With r2SCAN+rVV10, we obtain for a gain peak (mostly the bend of OH bonded to Hf and Si) in the infrared difference spectrum (after less before, reacting groups only, field normal to the surface, 20 cm-1 line width) of the step O-HfI3* + H → O-HfI2* + HI (earlier: HfI4 binds at O-H and loses I as HI) on α-cristobalite SiO2(101) with 4.9 single silanols per nm² (1.6 nm² cell) (remark: such values missed their lab check in r2SCAN+rVV10; the product may have lower forms) a harmonic vibrational frequency of 1125 1/cm.